DFT results

Calculations on a free-standing (001) film of 6 cation layers cut from polar orthorhombic (Pca21) Hf0.5Zr0.5O2 (polar axis c, Hf and Zr in alternate planes, at -1.5% biaxial strain, bare, faces named by its polarization as cut) with PBEsol on r²SCAN+rVV10 geometries (remark: not checked against measurements; the film left that phase as it relaxed, and what it became depends on the search) yield a (E<sub>slab</sub> − N·E<sub>bulk</sub>)/(2A), with E<sub>bulk</sub> at the same strain as the slab of 1.378 J m-2, a ΔE vs. unstrained bulk m-phase (P21/c) of 442.7 meV per cation and a vacuum level difference between the polar faces (positive minus negative) of 0.00 eV.
With PBEsol, we obtain for the densely packed steps that alternate between A and B on the (0001) facet of ruthenium metal (Ru) in P6<sub>3</sub>/mmc (vicinal (0 1 -1 12), 14.0 Å terraces, step height 1 ML, no reconstruction, avg. of 2 alternating steps, avg. over Ru sites with CN = 9 for r<sub>cut</sub> = 3.15 Å) a displacement Δz from the ideal bulk site along the outward normal of the vicinal surface of -0.08 Å, an average bond length change relative to bulk of -1.1 % and a mean energy of the filled d states (E<sub>F</sub> set to zero) of -2.78 eV.
Calculations on a peroxide defect formed by hole self-trapping (charge state +2) in amorphous In-Ga-Zn-O (In:Ga:Zn = 3:1:2) with r²SCAN (remark: a learned potential made the glass; not checked against measurements, and a related check on crystals missed) yield a site-to-site standard deviation of the +2/0 thermodynamic transition level (sites at the valence band edge) of 0.16 eV and a standard deviation of the (+2/0) charge transition level above the VBM, across sites at the top of the valence band of 0.11 eV.
With PBE0-D3(BJ)//ωB97X-D3(BJ), we obtain for gaseous TiCl3(OSiH3) (name: trichloro(siloxo)titanium) (remark: not checked against measurements; the ion is at best metastable) an adiabatic ionisation potential (AIP) of 10.66 eV.